Simulation summary

crystal, method, remark, "intrinsic activation energy of the surface step, from the adsorbed reactant [eV]"
"SiH2OH(a) → SiH2(a) + OH(a) at the Si-terminated WSi2(112) surface, tetragonal polymorph", rev-vdW-DF2, this method missed its lab check, 0.07